Task: estimate the r²SCAN+rVV10 result for an isolated molybdenum adatom on the (111) surface of gold subjected to 1.5% tensile biaxial strain (remark: not checked against measurements).
Answer: ΔE_hop, easy direction 0.061 eV and E_a (exchange mechanism, adatom with surface atom) 0.568 eV

Q: What does r2SCAN give for a substitutional Pd impurity (Pd_{Hf}) in Hf [P63/mmc] (remark: not checked against measurements)?
A: The heat of solution of Pd from bulk palladium is -0.46 eV.

Q: What does DD-PBE0 on HSE06 geometries give for the F-Al pair (F_{O}–Al_{Hf}) in ordered Hf0.5Zr0.5O2 [Pc] (polar orthorhombic phase, Hf and Zr in alternate (001) planes, charge +1, spin 1/2, on the O site with 2 Hf and 1 Zr at a mean 2.11 Å, about C1 symmetry, nucleus: Al with 5 O at 1.84 to 1.96 Å, part of the defect, 1.96 Å from the atom with the most spin) (remark: a lower, rearranged state exists)?
A: The spin density integrated over the atom's Voronoi cell is -0.008 electrons.

Q: What does r²SCAN on HSE06 geometries give for the Cu-Sr pair (Cu_{i}–Sr_{Hf}) in baddeleyite-type HfO2 (charge 0, spin 1/2, about C1 symmetry, nucleus: Hf with 7 O at 2.04 to 2.24 Å and 1 Cu at 2.55 Å, 2.55 Å from the atom with the most spin) (remark: hardly checked against measurements for such a metal; the isotropic part lacks core polarization)?
A: The A_iso(¹⁷⁷Hf) is -6.32 MHz and the axial part (A∥ − A_iso)/2 of the ¹⁷⁷Hf hyperfine tensor is -0.30 MHz.

Q: What does rev-vdW-DF2 give for the band of the O-H stretch of hydrogen-bonded OH bonded to Hf and Si (one mode per cell) at the reacting site before the step O-H* + O-HfBr3* → (O)2HfBr2* + HBr (earlier: HfBr4 binds at O-H and loses Br as HBr) on amorphous SiO2 with 4.1 OH/nm² (slab model with a cell area of 1.5 nm²) (remark: one small patch, and a learned potential made the glass)?
A: The ⟨d⟩ of the stretching bonds is 0.993 angstrom.

Task: estimate the RPBE ΔSCF on r²SCAN+rVV10 geometries result for a C atom (in C10H10Co2O4; bonded to O and Co, and to 3 Rh of the surface) of reacted dicobalt hexacarbonyl tert-butylacetylene (split into C10H10Co2O4 (on Rh) and 2 × CO (on Rh)) on clean Rh(111) surface (θ = 1.01 nm⁻²) (remark: not checked against measurements; other products may be lower).
Answer: core-level C 1s binding-energy shift (relative to C bonded to O and Co in gaseous CCTBA, a mean over 6 such atoms, after adding the adsorbate-free surface's work function) -2.47 eV

Q: What does optB88-vdW//rev-vdW-DF2 give for the step BH3* + Cl* → BH2* + HCl* on Ir(111) with a preadsorbed Cl coverage of 7.8 nm⁻² (periodic surface cell of 1.03 square nanometres) (remark: not checked against measurements; the layer rearranges into a higher form than its reference, and a lower one may exist; an adsorbed state may be short-lived; the search may have missed a lower arrangement of the layer)?
A: The reaction energy at infinite separation of the adsorbed species is 0.14 eV.

Q: What does r2SCAN give for a Ga atom (bonded to 5 O; to 4 O without the defect; 3.36 Å from the defect) at interstitial H (charge +1; as a hydroxyl; nearest metals Zn at 2.3 Å, In at 2.6 Å, In at 2.6 Å, In at 2.6 Å and In at 3.0 Å) in amorphous In-Ga-Zn oxide (In:Ga:Zn = 3:1:1) (remark: such values missed their lab check; a learned potential made the glass; the structure isn't a minimum in HSE06; includes a lasting rearrangement of the glass)?
A: The C_Q(⁷¹Ga) is 19.6 MHz and the quadrupolar asymmetry is 0.14.

Task: estimate the RPBE result for Mn substituting for Ni at the Σ5 (310)[001] symmetric tilt grain boundary in fluorite NiSi2 (one solute atom per 0.92 nm²) (remark: not checked against measurements).
Answer: solute segregation energy to the energetically preferred site from a substitutional site in bulk NiSi2 (negative if bound) 0.35 eV

Q: What does HSE06 give for a Nb atom occupying an In lattice site (Nb_{In}) in ordered In0.5Al0.5P [P-4m2]?
A: The nearest-neighbour Nb–P distance, charge state +2 is 2.40 angstrom, the magnitude of the Nb displacement from its lattice site for defect charge +2 is 0.02 angstrom, the nearest-neighbour Nb–P distance, charge state +1 is 2.43 angstrom, the magnitude of the Nb displacement from its lattice site for defect charge +1 is 0.02 angstrom, the nearest-neighbour Nb–P distance, charge state 0 is 2.46 angstrom and the magnitude of the Nb displacement from its lattice site for defect charge 0 is 0.01 angstrom.

Q: What does rev-vdW-DF2 give for Al(CH3)3Cl(ads) → Al(CH3)2Cl(ads) + CH3(ads) on W(110)?
A: The TS Al···C distance (bond cleavage) is 2.90 angstrom, the magnitude of the TS imaginary frequency with the slab atoms held fixed is 129 cm-1 and the net Bader charge of the adsorbate at the transition state is -0.83 e.

Task: estimate the r²SCAN-D4//ωB97X-D3(BJ) result for gas-phase Ti(N(CH3)2)4 + HI → Ti(N(CH3)2)3I + HN(CH3)2 (remark: the same calculation in ωB97M-V missed its lab check on transition metals' reaction enthalpies).
Answer: ΔH_rxn at 298 K -104.2 kJ mol⁻¹

Q: What does BEEF-vdW on rescaled rev-vdW-DF2 geometries give for Si-terminated Mo3Si(110) with one Mo atom 4.1 Å below the surface replaced by Sc (remark: the same calculation in rev-vdW-DF2 missed its lab check on pure metals)?
A: The substitution energy of Sc for Mo relative to bulk Sc and bulk Mo is -0.01 eV.

Task: estimate the r2SCAN result for a Ga atom (bonded to 4 O; 3.98 Å from the defect) at an O vacancy (charge 0; the missing O was bonded to 2 In and 2 Ga; nearest metals Ga at 1.6 Å, In at 2.0 Å, In at 2.2 Å, Ga at 2.2 Å and Zn at 3.5 Å) in amorphous In-Ga-Zn oxide (In:Ga:Zn = 2:3:1) (remark: not checked against measurements; a learned potential made the glass; with the core hole its sign may differ).
Answer: Ga 1s BE shift (initial state only) vs. mean Ga BE of the defect-free film 0.07 eV and initial-state chemical shift of the Ga 1s XPS binding energy from the same atom's defect-free value 0.01 eV

Task: estimate the HSE06 result for interstitial Mn in InAl3P4 [P-43m] (an ordered alloy).
Answer: nearest-neighbour Mn–P distance, charge state +2 2.39 angstrom, nearest-neighbour Mn–P distance, charge state +1 2.43 angstrom and nearest-neighbour Mn–P distance, charge state 0 2.38 angstrom

Q: What does r²SCAN on HSE06 geometries give for a substitutional Mn impurity (Mn_{Ge}) in Ge (at the measured lattice, charge -1, spin 2, about Cs symmetry, nucleus: Ge with 4 Ge at 2.43 to 2.46 Å, 4.02 Å from the atom with the most spin, mean of 2 alike) (remark: the isotropic part lacks core polarization)?
A: The ⁷³Ge Fermi contact hyperfine interaction is -3.91 MHz and the anisotropic ⁷³Ge hyperfine coupling constant b (A∥ = a + 2b) is -0.16 MHz.

Q: What does r2SCAN give for an O atom (bonded to 4 In; 3.36 Å from the defect) at an O vacancy (charge 0; the missing O was bonded to 3 In; nearest metals In at 1.7 Å, In at 2.3 Å, In at 2.5 Å, In at 3.0 Å and In at 3.2 Å) in amorphous In-Zn-O with In:Zn = 2:1 (remark: not checked against measurements; a learned potential made the glass; the structure isn't a minimum in HSE06; with the core hole its sign may differ)?
A: The O 1s BE shift (initial state only) vs. mean O BE of the defect-free film is 0.39 eV and the initial-state chemical shift of the O 1s XPS binding energy from the same atom's defect-free value is -0.03 eV.

Task: estimate the HSE06 on r²SCAN geometries result for an O atom (bonded to 1 In, 1 Ga and 2 Zn; 3.72 Å from the defect) at interstitial H (charge +1; as a hydroxyl; nearest metals Zn at 2.3 Å, Ga at 2.5 Å, Zn at 2.5 Å, In at 2.7 Å and Ga at 2.9 Å) in amorphous In-Ga-Zn-O (In:Ga:Zn = 2:1:2) (remark: such values missed their lab check; a learned potential made the glass).
Answer: oxygen-17 quadrupolar coupling C_Q 1.35 MHz

Task: estimate the HSE06 on r²SCAN geometries result for an O atom (bonded to 1 In, 2 Ga and 1 Zn; 2.66 Å from the defect) at an O vacancy holding one H (charge -1; as H on metal; the missing O was bonded to 2 In and 1 Zn; nearest metals In at 1.8 Å, In at 1.9 Å, Zn at 2.2 Å, Ga at 2.8 Å and Ga at 3.0 Å) in glassy InGaZnO4 (remark: such values missed their lab check; a learned potential made the glass; the structure isn't a minimum in HSE06; it may ionize in a larger cell; metals trap two of the electrons, and in HSE06 such forms are almost never as stable as charge +1; the sign means little, as η is near 1).
Answer: oxygen-17 quadrupolar coupling C_Q -3.70 MHz

Q: What does r²SCAN+rVV10 give for the reaction Si-N + CH3OH → Si-OCH3 + H-N of one molecule with one Si-N bond in Si2N2O with an amorphous structure (FS, typical bond of 1.69 Å, Si bonded to 1 O and 3 N, leaving N to 3 Si at 90° and 156° to it) (remark: a learned potential made the glass; other bonds change too; the attacked bond doesn't fully break)?
A: The Si···N separation of the attacked centre and the leaving atom is 1.84 angstrom, the distance of the molecule's oxygen atom from the attacked silicon atom is 1.86 angstrom, the r(O_mol···H_transferred) is 3.31 angstrom and the distance d(N–H) between the leaving and transferred atoms is 1.02 angstrom.

Task: estimate the HSE06 on r²SCAN geometries result for GaAlAs2 (P-4m2) with Te on 6.25% of the As sites (1.4×10²¹ cm⁻³) (ordered alloy, periodic array of neutral dopants, at the undoped r2SCAN lattice, no spin-orbit coupling) (remark: not checked against measurements; the sampled k-points may miss some valleys).
Answer: Fermi level position with respect to the conduction band edge (E_F − E_c) 0.496 eV

Q: What does r²SCAN+rVV10 give for the reaction O-H* + In(NMe2)3 → O-In(NMe2)2* + HNMe2 (first ligand exchange) on hydroxylated ZnO (wurtzite) (0001), 5.6 bridging OH/nm^2 (1.08 nm² simulation cell) (remark: a more strongly bound state lies off this path; the polar slab has an unscreened field)?
A: The ZPE contribution to the surface reaction barrier E_a, referenced to the adsorbed reactant is -0.10 eV and the change in the pre-reaction adsorption energy on including ZPE is 0.06 eV.

Q: What does r2SCAN give for an interstitial Cl atom (Cl_{i}) in Ti2CN [I41/amd] (most stable, Cl-for-C kick-out, Cl surrounded by 6 Ti + 8 N + 1 C, host C relaxed off lattice sites, reservoir Cl2(g)) (remark: not checked against measurements; the lowest interstitial has a host atom off its site, which may take a high barrier to reach; in the undisturbed crystal it would dissolve less, bind to vacancies much more strongly and perhaps move faster; the small cell strains the interstitial, raising its energy)?
A: The solution energy without ZPE correction is 6.64 eV and the dissolution energy including zero-point vibrational energy is 6.68 eV.

Task: estimate the r2SCAN result for layered hexagonal phase of AlN containing calcium at 25% and germanium at 25% of the cation sites, constrained to stay flat (0 GPa, Al24Ca12Ge12N48 quasirandom supercell, single configuration) (remark: not checked against measurements).
Answer: ΔE vs. wurtzite (B4) 307.2 meV per formula unit